{"formula": "an O vacancy with added NH near the interface of amorphous SiO2 on amorphous InGaZnO4", "case": "1.3 Å into the amorphous InGaZnO4 from interface 1", "xc": "HISS", "remark": "one site in one model; a metastable level in HSE06; the glass itself may hold the carrier; the passivant doesn't stay bonded at the defect; the defect moves or rebonds away from this site; includes a wider rearrangement of the stack; an unsure charge correction; the same calculation in HSE06 missed its lab check", "(+5/+4) charge transition level above the a-InGaZnO₄ VBM [eV]": 3.31}
{"formula": "C_O-F complex near the a-HfO₂/a-InGaZnO₄ interface", "case": "6.1 Å from interface 1 on the amorphous InGaZnO₄ side", "xc": "DFT-r2SCAN", "remark": "one site in one model; one charge is only metastable; includes a wider rearrangement of the stack; an unsure charge correction; the same calculation in HSE06 missed its lab check", "(+5/+4) charge transition level above the a-InGaZnO₄ VBM [eV]": 6.07, "(+5/+3) charge transition level above the a-InGaZnO₄ VBM [eV]": 3.06}
{"formula": "an O vacancy with added S near the interface of amorphous Al2O3 on amorphous InGaZnO4", "case": "0.7 Å into the amorphous InGaZnO4 from interface 2", "xc": "DFT-r2SCAN", "remark": "one site in one model; a metastable level in HSE06; the glass itself may hold the carrier; the passivant doesn't stay bonded at the defect; includes a wider rearrangement of the stack; an unsure charge correction; its depth differs with its charge; the same calculation in HSE06 missed its lab check", "(+5/+4) charge transition level above the a-InGaZnO₄ VBM [eV]": 0.89}